Calculated properties

[r2SCAN] aluminium nitride [#186], ordered B-for-Al substitution (1 per 6 Al sites), wurtzite, charge-neutral Al5BN6 supercell, space group P31m, uniaxial tension along [0001], other stress components relaxed: volume change (at 8.8% tensile strain) = 6.1 %